[RPA (GPAW)] O* on the Cu(111)-supported Ni monolayer with -1% applied strain: adsorption energy E_ads of O at 1/4 monolayer = -1.92 eV
[the mean of r2SCAN and BEEF-vdW] O* on the Pt(111)-supported Ti monolayer with +2% applied strain: adsorption energy E_ads of O at 1/4 monolayer = -6.63 eV, ΔE for exchanging the top two layers in the presence of oxygen = 1.3 eV/atom
[r2SCAN (VASP, four layers)] O-covered Cr(110): adsorption energy E_ads of O at 1/4 monolayer = -4.76 eV, differential adsorption energy of oxygen on going from 1/4 to 1/2 monolayer = -3.99 eV
[BEEF-vdW (VASP)] O on Os/Rh/Os(0001) (ε = +4%): adsorption energy E_ads of O at 1/4 monolayer = -3.01 eV
[the mean of r2SCAN and BEEF-vdW] oxygen on a monolayer of Cu on Pd on Cu(111) at +2.7% strain (remark: a layer is far from its own lattice): adsorption energy E_ads of O at 1/4 monolayer = -1.88 eV, differential adsorption energy of oxygen on going from 1/4 to 1/2 monolayer = -0.57 eV, ΔE for exchanging the top two layers in the presence of oxygen = 0.46 eV/atom
[r2SCAN (VASP, free layers: 3, k points: 16, layers: 6, spin orbit: False)] oxygen on a monolayer of Ir on Ir on Ru(0001) at -4.2% strain: adsorption energy E_ads of O at 1/4 monolayer = -1.60 eV, perpendicular O vibrational frequency at 1/4 ML = 577 1/cm
[the mean of r2SCAN and BEEF-vdW] O* on the Pd(111)-supported Tc monolayer with +2% applied strain: adsorption energy E_ads of O at 1/4 monolayer = -4.10 eV, differential adsorption energy of oxygen on going from 1/4 to 1/2 monolayer = -3.56 eV, differential E_ad of O (θ from 1/2 to 1 ML) = -3.08 eV, ΔΦ at 1/4 ML = -0.06 eV, perpendicular O vibrational frequency at 1/4 ML = 429 1/cm, ΔE for exchanging the top two layers in the presence of oxygen = 0.71 eV/atom
[BEEF-vdW (VASP, free layers: 3, k points: 12, layers: 6, spin orbit: False)] oxygen on a monolayer of Ru on Pt on Pd(111) at +0.8% strain: adsorption energy E_ads of O at 1/4 monolayer = -3.01 eV
[the mean of r2SCAN and BEEF-vdW] O on Co/Ni/Co(0001) (ε = -2.5%): adsorption energy E_ads of O at 1/4 monolayer = -2.54 eV, differential adsorption energy of oxygen on going from 1/4 to 1/2 monolayer = -1.46 eV, differential E_ad of O (θ from 1/2 to 1 ML) = -0.61 eV, ΔE for exchanging the top two layers in the presence of oxygen = 0.14 eV/atom
[r2SCAN (VASP, four layers)] oxygen on Rh_ML/Os/Pt(111): adsorption energy E_ads of O at 1/4 monolayer = -2.02 eV, differential adsorption energy of oxygen on going from 1/4 to 1/2 monolayer = -1.55 eV
[the mean of r2SCAN and BEEF-vdW] atomic oxygen on a -3% strained W(110) surface: adsorption energy E_ads of O at 1/4 monolayer = -4.01 eV, differential adsorption energy of oxygen on going from 1/4 to 1/2 monolayer = -3.90 eV, differential E_ad of O (θ from 1/2 to 1 ML) = -3.42 eV, ΔΦ at 1/4 ML = -0.03 eV, perpendicular O vibrational frequency at 1/4 ML = 524 1/cm, ΔE for exchanging the top two layers in the presence of oxygen = 0.00 eV/atom
[BEEF-vdW (VASP, cutoff ev: 600, free layers: 2, k points: 16, layers: 4)] O/Zn(1 ML)/Ru(0001): adsorption energy E_ads of O at 1/4 monolayer = -1.74 eV, perpendicular O vibrational frequency at 1/4 ML = 405 1/cm